Task: estimate the a collision-limit estimate on ωB97M(2)//PBE0-D3(BJ) result for the gas-phase reaction NiCp(allyl) → NiCp + allyl (remark: not checked against measurements; far from the other functionals).
Answer: log10 of an upper bound on the high-pressure rate constant in s⁻¹ (200 °C) -25.4, log10 of an upper bound on the high-pressure rate constant in s⁻¹ (300 °C) -17.5 and log10 of an upper bound on the high-pressure rate constant in s⁻¹ (400 °C) -11.9

Q: What does r2SCAN meta-GGA give for Co migration by the interstitial mechanism in WSi2 (I4/mmm)?
A: The Bader charge of Co (in the lowest state) is -2.51 e, the magnetic moment of Co (in the lowest state) is 0.0 μB, the relaxation volume (in the lowest state) is 15.9 Å³, the shortest Co-Si distance (in the lowest state) is 2.03 Å and the shortest Co-W distance (in the lowest state) is 2.60 Å.

Q: What does ωB97M-V//PBE0-D3(BJ) give for the gas-phase reaction GeCl3I → GeCl3 + I?
A: The bond dissociation enthalpy at 298 K is 230.7 kJ/mol, the Gibbs energy of reaction at 298 K and 1 bar is 190 kJ/mol, the Gibbs energy of reaction at 500 K and 1 bar is 161 kJ/mol and the Gibbs energy of reaction at 700 K and 1 bar is 132 kJ/mol.

Q: What does transition-state theory on optB88-vdW//r2SCAN+rVV10 give for the reaction N-H* + MoCl5 → N-MoCl4* + HCl at a full inhibitor layer of butanoic acid (bound by nPrCOOH + NH2* → C4H7O2* + NH3; 4.3 per nm²) on amorphous Si3N4 film surface with NH2 and NH site densities of 4.3 and 4.3 nm⁻², respectively (1.16 nm² cell, gas at 10 Pa) (remark: not checked against measurements; from a constrained structure, not a true saddle; its edge-sharing tetrahedra may be unusually reactive; one patch of a glass that a learned potential made; the slab has a lower form; with estimated vibrations)?
A: The log10 of the reaction probability per collision (400 °C) is -14.8.

Q: What does r2SCAN meta-GGA give for Y-doped polar orthorhombic HfO2 (Pca2₁) with Y on 6.25% of cation sites and charge-compensating vacancies on 1.56% of O sites ((001) film at -3% biaxial strain, one quasi-random Hf30Y2O63 cell) (remark: not checked against measurements)?
A: The mean static permittivity (at fixed strain) is 19.8, the static permittivity normal to the film (at fixed strain) is 21.9, the mean optical permittivity is 4.67, the static permittivity along the long axis a (at fixed strain) is 17.3, the static permittivity along b (at fixed strain) is 20.2 and the static permittivity along the polar axis c (at fixed strain) is 21.9.

Task: estimate the PBEsol ΔSCF on r2SCAN+rVV10 geometries result for a surface Cu atom (bonded to 9 Cu, and to O of the adsorbate; 0.1 Å above the adsorbate-free surface's top heavy atom) beside intact adsorbed acetylacetone (enol) on adsorbate-free Cu(111) (coverage 1.14 per nm²) (remark: its lab check passed, but had no case like this).
Answer: core-level Cu 2p3/2 binding energy (from the Fermi level, calibrated to one measured line) 932.45 eV and core-level Cu 2p3/2 binding-energy shift (relative to the substrate's own line) -0.36 eV

Q: What does harmonic transition-state theory on r2SCAN+rVV10//rev-vdW-DF2 give for the reaction AlH2(Me-amd)* → AlH(Me-amd)* + H* on Al/Ni-terminated NiAl(110) (Me-amd: N,N'-dimethylacetamidinate) (remark: the same calculation in rev-vdW-DF2 missed its lab check on barriers)?
A: The log10 of the forward rate constant in s⁻¹ (200 °C) is 12.7, the log10 of the forward rate constant in s⁻¹ (300 °C) is 12.7, the log10 of the forward rate constant in s⁻¹ (400 °C) is 12.8, the log10 of the backward rate constant in s⁻¹ (300 °C, per site at unit coverages) is 10.9 and the log10 of the reaction probability per collision from the gas (300 °C) is 0.0.

Task: estimate the r2SCAN+rVV10 result for a loss peak (mostly the symmetric Si-H stretch of SiH3 bonded to Si) in the infrared difference spectrum (after less before, reacting groups only, field normal to the surface, 20 cm-1 line width) of the step Si2H5* → SiH* + SiH4(g) (at two bonded surface atoms (Si-Si2H5 and Si-H)) on otherwise H-covered Si(110) (1.3 nm² cell) (remark: the product may have lower forms).
Answer: harmonic wavenumber 2210 cm-1

Q: What does HSE06 hybrid DFT give for Cr incorporated on the Si sublattice in alpha-quartz SiO2 (P3_221) (charge -2, spin 2, about C2 symmetry, nucleus: Cr with 4 O at 1.97 to 1.98 Å, part of the defect and with the most spin) (remark: not checked against measurements)?
A: The quadrupole coupling eQVzz/h of ⁵³Cr is 9.06 MHz and the field-gradient asymmetry η is 0.61.

Task: estimate the binary-encounter-Bethe (BEB) theory on Hartree-Fock orbitals with an ωB97M-V threshold result for gaseous Mo(iPrCp)2H (name: hydridobis(isopropylcyclopentadienyl)molybdenum) (remark: not checked against measurements; Hartree-Fock's electronic state may differ from DFT's).
Answer: total electron-impact ionization cross section at 50 eV 40.8 Å², total electron-impact ionization cross section at 70 eV 43.0 Å², total electron-impact ionization cross section at 100 eV 41.8 Å², total electron-impact ionization cross section at 200 eV 33.0 Å², total electron-impact ionization cross section at 500 eV 19.3 Å² and total electron-impact ionization cross section at 1000 eV 11.7 Å²

Task: estimate the B2GP-PLYP-D3(BJ)//ωB97X-D3(BJ) result for the reaction CuCl(NH2)(g) + e⁻ → Cu(NH2)⁺(g) + Cl⁻(g) + e⁻ (remark: not checked against measurements; the double hybrid and the other functionals disagree).
Answer: thermochemical threshold energy at 0 K 7.05 eV

Q: What does PBE0-D3(BJ) give for gaseous Hf(NMe2)4(PMe3)?
A: The Hf-N distance (centre to ligand) is 2.063 Å, the Hf-P distance (centre to ligand) is 2.914 Å, the intrinsic atomic orbital charge on the central Hf is 1.29 e and the Bader charge on the central Hf is 2.45 e.